Calculated properties

## OH/H-terminated Si(100)-(2×1) (one of each per dimer, all OH on the same side of the dimer row), band of the Si-O stretch of O bonded to Mo and Si (mixed with the Mo-O stretch of O bonded to Mo and Si; one mode per cell) at the reacting site before the step O-H* + O-MoO2Cl* → (O)2MoO2* + HCl (earlier: MoO2Cl2 binds at O-H and loses Cl as HCl), simulation cell of 1.2 nm²
PBEsol results
remark: another conformer than in r2SCAN+rVV10
harmonic wavenumber: 494 cm⁻¹

## hexagonal BN, vacancy-beryllium pair (V(N)–Be(B)), at the measured lattice, charge +1, spin 1/2, about Cs symmetry, nucleus: B with 3 N at 1.40 to 1.48 Å, 2.57 Å from the atom with the most spin, mean of 2 alike
r2SCAN on HSE06 geometries results
remark: this charge is never the stable one
e²qQ/h for ¹¹B: 3.66 MHz
N↑ − N↓ in the atom's Voronoi cell: 0.003 electrons

## hexagonal La2O3 (P-3m1), Cu on La's site, charge +2, spin 1, about C1 symmetry, nucleus: La with 7 O at 2.33 to 2.78 Å, 2.78 Å from the atom with the most spin, mean of 2 alike
HSE06 results
remark: a lower, rearranged state exists; the isotropic part lacks core polarization
¹³⁹La isotropic hyperfine coupling constant: -6.22 MHz
anisotropic ¹³⁹La hyperfine coupling constant b (A∥ = a + 2b): -0.58 MHz

## initially bare Ru(10-10), after adsorbing 8.7 I per nm², removal of one surface atom as RuI4(g), 0.92 nm² cell
rev-vdW-DF2//r2SCAN+rVV10 results
remark: not checked against measurements; an upper bound; its electronic state is in doubt; r2SCAN+rVV10's magnetism here may be an artefact
removal energy at the easiest site found, with any ligands taken from the surface: 7.29 eV

## amorphous Ga2O3, Ga atom (bonded to 4 O and 1 H; to 5 O without the defect; 1.74 Å from the defect) at an O vacancy holding two H (charge +2; as one H on metal and a hydroxyl; the missing O was bonded to 3 Ga; nearest metals Ga at 1.8 Å, Ga at 1.9 Å, Ga at 2.3 Å, Ga at 3.0 Å and Ga at 3.7 Å)
HSE06 on r2SCAN geometries results
remark: such values missed their lab check; a learned potential made the glass
⁷¹Ga QCC (C_Q): -9.5 MHz

## zircon-type HfSiO4, phosphorus-boron pair (P(Si)–B(Si)), charge -1, spin 1/2, about C1 symmetry, nucleus: Hf with 8 O at 2.11 to 2.27 Å, 3.48 Å from the atom with the most spin
DD-PBE0 on HSE06 geometries results
remark: this charge is never the stable one
N↑ − N↓ in the atom's Voronoi cell: 0.006 electrons

## hexagonal GaN, substitutional sodium impurity at the gallium site (Na(Ga)), charge +1, C3v symmetry, local vibrational mode: the 2nd highest of 3, mostly of atoms other than the defect's Na, in a phonon gap
RPBE at r2SCAN's lattice results
remark: its lab check passed, but had no case like this; the ground state's spin is unsure
harmonic wavenumber: 466 cm⁻¹

## wurtzite AlN(0001) thin-film capacitor with its top and bottom Pt(111) electrodes shorted together, 8 cation planes thick, fcc Pt strained to fit the film, abrupt single-domain model, with 1/3 H added for each outermost cation at its top interface, polarized toward the top interface
r2SCAN+rVV10 results
remark: the same calculation in HSE06 missed its lab check; an electrode reconstructed
electron barrier height for polarization directed away from the interface: 3.49 eV
Schottky barrier for electrons ΦBn (P toward the contact): 3.37 eV
hole barrier height for polarization directed away from the interface: 1.42 eV
φBp at the interface where P points from the film into the electrode: 1.54 eV

## Ca- and W-codoped o-ZrO2 (Pca2₁), Ca at 6.25% and W at 6.25% of the cation sublattice, stress-free boundary conditions, one quasirandom Zr28Ca2W2O64 simulation cell, whole-cell polarization switching that swaps polar and spacer layers
r2SCAN results
remark: the same calculation in r2SCAN+rVV10 missed its lab check; real films switch at far lower fields
Ec (intrinsic, max. path slope, forward): 4.7 MV/cm
intrinsic switching field from the maximum slope of the energy path, backward: 7.6 MV/cm

## vacancy-compensated Gd-doped Pca2₁ HfO2, Gd on 6.25% of cation sites and vacancies on 1.56% of O sites, (111) film, -2% biaxial strain, Hf30Gd2O63 SQS cell, homogeneous polarization switching via the tetragonal phase
PBEsol results
remark: the same calculation in r2SCAN+rVV10 missed its lab check; real films switch at far lower fields
Ec (intrinsic, max. path slope, forward): 7.4 MV/cm
intrinsic switching field from the maximum slope of the energy path, backward: 9.5 MV/cm

## InAl7N8 (Cm, no. 8), substitutional niobium impurity at the aluminum site (Nb(Al)), ordered alloy, Wyckoff position 4b coordinated by 4 N atoms at 1.90 Å on average, using elemental reservoirs
HSE06 results
remark: a hybrid suits this metal reservoir poorly; not checked against measurements
E_form (EF at midgap): 2.09 eV
thermodynamically stable charge state at EF = E_VBM + Eg/2: 2 e
defect formation energy ΔHD,q (q = +2, EF = EV): -2.45 eV
defect formation energy ΔHD,q (q = +1, EF = EV): 0.11 eV
defect formation energy ΔHD,q (q = 0, EF = EV): 3.51 eV

## OH-terminated α-cristobalite SiO2(101) with 4.9 OH nm⁻² as single silanols, reaction O-AlMe(OiPr)* + NH2 → O-Al(OiPr)(CH2)* + NH3 (hydrogen abstraction by a radical; following O-H* + AlMe2(OiPr) → O-AlMe(OiPr)* + CH4; the grafted Al is bonded to one O and one OH of the surface), simulation cell of area 1.63 nm²
HSE06-D3(BJ)//r2SCAN+rVV10 results
remark: not checked against measurements
binding energy of the reactant to the surface (negative if bound): -0.75 eV

## vacancy-mediated diffusion of substitutional Mn paired with a vacancy on the Al sublattice along the Σ3 (111)[1-10] symmetric tilt boundary of CsCl-type RhAl
r2SCAN results
remark: not checked against measurements
E_seg relative to the same defect in bulk RhAl (negative = bound): -0.77 eV

## Ge(111):H with one H on every top-layer Ge atom, plus 6.4 adsorbed H per nm², removal of one surface atom as GeH2(g), cell area 1.25 nm²
HSE06//r2SCAN+rVV10 results
remark: not checked against measurements; a rebuilt layer, which a real surface needn't reach; an upper bound
removal energy at the easiest site found, with any ligands taken from the surface: 2.09 eV

## acetic acid adsorbed on AlN(10-10), with one NH2 on each top Al and one H on each top N, coverage 1.08 per nm², reacted: split into C2H3O2 (unbound) and H (on N), 1 O-H bond opened
r2SCAN+rVV10 results
remark: not checked against measurements; other products may be lower
reactive adsorption energy from the gas (negative if exothermic): -1.25 eV

## amorphous In-Ga-O with In:Ga = 1:2, Ga atom (neighbours O at 1.79, 1.83 and 1.88 Å; H at 1.65 Å; nearest metal Ga at 2.96 Å; 1.65 Å from the defect) at an O vacancy holding two H (charge +2; as one H on metal and a hydroxyl; the missing O was bonded to 2 Ga; nearest metals Ga at 1.8 Å, Ga at 2.0 Å, Ga at 2.7 Å, In at 3.3 Å and In at 3.5 Å)
r2SCAN results
remark: not checked against measurements; a learned potential made the glass; without the cell's charged background, about 0.2 eV higher per unit of positive charge; with the core hole its sign may differ
initial-state Ga 1s core-level shift (CLS) from the mean Ga binding energy in the defect-free film: 0.74 eV
Ga 1s binding energy shift without final-state effects, relative to the same atom in the absence of the defect: 1.14 eV